DFT results

1. Cd1 Pb1 S3 Sn1 in P3m1: PET-OMat-S (machine-learned potential) bulk modulus 57 GPa
2. TlCu3O2 in P-3m1: PBEsol (remark: doubtful: it relaxed to a cell whose proportions differ from the given one's by over 8%) bulk modulus 30 GPa
3. Ag1 Br1 Ca1 Se1 in R-3m: SevenNet-0+D3(BJ) (machine-learned potential) bulk modulus 30 GPa
4. Al2 In2 N1 Sb3 in P3m1: PET-MAD-S 1.6 (machine-learned potential) bulk modulus 55 GPa
5. Ag2 Br1 Cl2 I1 in P1: rVV10 bulk modulus 22 GPa
6. Au1 K2 P1 in Cmcm: PBEsol bulk modulus 25 GPa
7. Fr2CsRbPt2H4 in Amm2: PBEsol bulk modulus 16 GPa
8. W2Ru3Al3 in Amm2: PBEsol bulk modulus 237 GPa